First-principles data

Compound, System, Method, Remark, CTL (+1/-1) relative to the m-HfO₂ VBM [eV]
O vacancy plus H close to the interface between monoclinic-phase HfO₂(001) and amorphous SiO₂, "distance to interface 1 = 1.5 Å, in m-HfO₂", TASK, one site in one model; the defect moves or rebonds away from this site; includes a wider rearrangement of the stack; the same calculation in HSE06 missed its lab check, 4.08